| formula | symmetry | case | theory | remark | electron effective mass m* [m0] |
|---|---|---|---|---|---|
| Ba2FN | P-3m1 | +3% biaxial strain in the (0001) plane | GLLB-SC | doubtful | 0.78 |
| ordered ZnS0.6Se0.2Te0.2 | Imm2 | - | DFT (LDA) | - | 0.12 |
| GeO7Sc2Si | Cm | on the lattice of In2GeSiO7 | DFT-PBE | - | 2.42 |
| ordered Hg0.25Mg0.75S0.75Se0.25 | P3m1 | - | DFT-PBEsol | - | 0.17 |
| NaNbSeS | P-6m2 | -0.75% uniaxial strain along [0001] | DFT (LDA) | - | 0.51 |
| Sr3HfTi2O9 | P4/mmm | +1.2% uniaxial strain along [001] | DFT-PBEsol | - | 0.61 |
| ordered Sc0.8In0.2N | R-3m | - | DFT (LDA) | - | 0.35 |
| PtSe2 | - | sheet | GFN1-xTB (tight binding) | - | 0.44 |
| ordered Al0.75Ga0.25As | P-43m | +3% biaxial strain in the (111) plane | DFT-PBE | doubtful | 0.14 |
| Cl2IRb3 | P-6m2 | - | optB88-vdW | - | 0.40 |
| TlAu3S2 | C2/m | - | DFT-PBEsol | - | 0.25 |
| ordered NaCl0.6I0.4 | C2/m | +1% biaxial strain in the (001) plane, other dimensions held | DFT-PBE | - | 0.35 |
| KNiPS4 | P42/mnm | +2% biaxial strain in the (001) plane | DFT-PBE | - | 1.26 |
| Al2N3Sc | P3m1 | +4.5% uniaxial strain along [1-100] | DFT-r2SCAN | - | 0.81 |
| ZrSiC2 | P63mc | - | optB88-vdW | - | 0.50 |
| ordered HfGe0.5Si0.5O4 | I-4 | +3% uniaxial strain along [100], other dimensions held | DFT-PBEsol | doubtful | 1.18 |